First-principles data

## wurtzite AlN (space group P63mc, hexagonal), Ca_{Al}-Zr_{Al} complex, in its lowest form at each charge
DD-r2SCAN results
remark: not checked against measurements
lowest principal elastic dipole moment at charge 0 (positive sign: defect expands the lattice): 20.5 eV
middle principal value of the elastic dipole tensor Pij at q = 0 (positive = expands the crystal): 32.8 eV
maximum eigenvalue of the elastic dipole tensor Pij for q = 0 (positive = expansive): 33.0 eV

## bixbyite In2O3, point defect Cr_{i}, in the lowest form on its migration path
PBEsol results
remark: depends on the cell's size; a rival form or path lies close; the supercell may bias an open shell's anisotropy; not checked against measurements
lowest principal value of the defect elastic dipole, q = +3, Fermi energy at the valence-band maximum (expansion positive): 8.4 eV
elastic dipole P_mid (intermediate eigenvalue, positive for outward expansion of the crystal), charge +3, EF = VBM: 8.4 eV
elastic dipole tensor, max. principal value (q = +3, EF at VBM, > 0 for expansion): 14.4 eV

## monoclinic HfO2 (space group P21/c), Nb on Hf's site next to Sc on Hf's site, in its lowest form at each charge
r2SCAN results
remark: the supercell may bias an open shell's anisotropy; not checked against measurements
lowest principal value of the defect elastic dipole, q = -1, Fermi energy at the valence-band maximum (expansion positive): -3.8 eV
elastic dipole P_mid (intermediate eigenvalue, positive for outward expansion of the crystal), charge -1, EF = VBM: -1.3 eV
elastic dipole tensor, max. principal value (q = -1, EF at VBM, > 0 for expansion): 2.7 eV

## zinc-blende GaP (space group F-43m), Ta on Ga's site, in its lowest form at each charge
r2SCAN results
remark: not checked against measurements
lowest principal value of the defect elastic dipole, q = +1, Fermi energy at the valence-band maximum (expansion positive): 3.2 eV
elastic dipole P_mid (intermediate eigenvalue, positive for outward expansion of the crystal), charge +1, EF = VBM: 5.4 eV
elastic dipole tensor, max. principal value (q = +1, EF at VBM, > 0 for expansion): 5.4 eV

## hexagonal GaN, Ge_{Ga}-Li_{Ga} complex, in its lowest form at each charge
DD-r2SCAN results
remark: not checked against measurements
lowest principal elastic dipole moment at charge 0 (positive sign: defect expands the lattice): -1.1 eV
middle principal value of the elastic dipole tensor Pij at q = 0 (positive = expands the crystal): 2.4 eV
maximum eigenvalue of the elastic dipole tensor Pij for q = 0 (positive = expansive): 2.5 eV

## theta-Al2O3, Mg_{Al}-Si_{Al} complex, in its lowest form at each charge
DD-r2SCAN results
remark: the pair may not be bound; not checked against measurements
lowest principal value of the defect elastic dipole, q = -2, Fermi energy at the valence-band maximum (expansion positive): 3.9 eV
elastic dipole P_mid (intermediate eigenvalue, positive for outward expansion of the crystal), charge -2, EF = VBM: 12.7 eV
elastic dipole tensor, max. principal value (q = -2, EF at VBM, > 0 for expansion): 21.8 eV

## HfZrO4 (space group Pc), Sr on Hf's site next to Y on Hf's site, an ordered alloy, in its lowest form at each charge
r2SCAN results
remark: not checked against measurements
lowest principal value of the defect elastic dipole, q = -1, Fermi energy at the valence-band maximum (expansion positive): 22.9 eV
elastic dipole P_mid (intermediate eigenvalue, positive for outward expansion of the crystal), charge -1, EF = VBM: 27.9 eV
elastic dipole tensor, max. principal value (q = -1, EF at VBM, > 0 for expansion): 33.0 eV

## 4H-SiC, Cl_{C}-P_{Si} complex, in its lowest form at each charge
r2SCAN results
remark: not checked against measurements
lowest principal elastic dipole moment at charge 0 (positive sign: defect expands the lattice): 12.7 eV
middle principal value of the elastic dipole tensor Pij at q = 0 (positive = expands the crystal): 17.9 eV
maximum eigenvalue of the elastic dipole tensor Pij for q = 0 (positive = expansive): 22.4 eV

## quartz (SiO2) (space group P3221, trigonal), Sn_{Si}-V_{O} complex, in its lowest form at each charge
r2SCAN results
remark: not checked against measurements
lowest principal elastic dipole moment at charge 0 (positive sign: defect expands the lattice): -4.2 eV
middle principal value of the elastic dipole tensor Pij at q = 0 (positive = expands the crystal): 2.3 eV
maximum eigenvalue of the elastic dipole tensor Pij for q = 0 (positive = expansive): 4.4 eV

## ZrSiO4 (space group I41/amd, tetragonal), P_{Si}-H_{i} complex, in its lowest form at each charge
HSE06 results
remark: not checked against measurements
lowest principal value of the defect elastic dipole, q = -2, Fermi energy at the valence-band maximum (expansion positive): 5.8 eV
elastic dipole P_mid (intermediate eigenvalue, positive for outward expansion of the crystal), charge -2, EF = VBM: 9.3 eV
elastic dipole tensor, max. principal value (q = -2, EF at VBM, > 0 for expansion): 28.7 eV

## alpha-quartz GeO2 (space group P3121, trigonal), Hf_{Ge}-V_{O} complex, in its lowest form at each charge
DD-r2SCAN results
remark: not checked against measurements
lowest principal value of the defect elastic dipole, q = +2, Fermi energy at the valence-band maximum (expansion positive): -4.1 eV
elastic dipole P_mid (intermediate eigenvalue, positive for outward expansion of the crystal), charge +2, EF = VBM: 0.3 eV
elastic dipole tensor, max. principal value (q = +2, EF at VBM, > 0 for expansion): 10.0 eV

## diamond cubic Si (space group Fd-3m), Pt on Si's site next to interstitial O, in its lowest form at each charge
HSE06 results
lowest principal value of the defect elastic dipole, q = +1, Fermi energy at the valence-band maximum (expansion positive): -0.2 eV
elastic dipole P_mid (intermediate eigenvalue, positive for outward expansion of the crystal), charge +1, EF = VBM: 1.8 eV
elastic dipole tensor, max. principal value (q = +1, EF at VBM, > 0 for expansion): 18.4 eV